DFT results

r2SCAN+rVV10 gives LiBr·2H<sub>2</sub>O (P2<sub>1</sub>/c, monoclinic) a n(O 2p) per atom summed over filled states of 5.0, a VBM-referenced center of mass of the occupied O 2p partial DOS of -4.34 eV, a n(H 1s) per atom summed over filled states of 0.4, a VBM-referenced center of mass of the occupied H 1s partial DOS of -6.95 eV, a n(Br 4p) per atom summed over filled states of 5.6 and a VBM-referenced center of mass of the occupied Br 4p partial DOS of -0.61 eV.
r²SCAN gives Fe1 Ga12 Y4 (Im-3m, cubic) a n(Y 4d) per atom summed over filled states of 2.4, a band center ε_4d − E<sub>F</sub> of occupied Y states of -2.74 eV, a n(Fe 3d) per atom summed over filled states of 6.8, a band center ε_3d − E<sub>F</sub> of occupied Fe states of -2.70 eV, a n(Ga 4s) per atom summed over filled states of 1.1 and a band center ε_4s − E<sub>F</sub> of occupied Ga states of -6.37 eV.